- alpha-alumina, H_i-Ge_Al, charge -1, spin 1/2, about C3 symmetry, nucleus: Al with 6 O at 1.80 to 1.99 Å, 3.83 Å from the atom with the most spin, mean of 3 alike: DD-PBE0 on HSE06 geometries e²qQ/h of ²⁷Al -4.77 MHz, local spin population from Voronoi analysis 0.002 electrons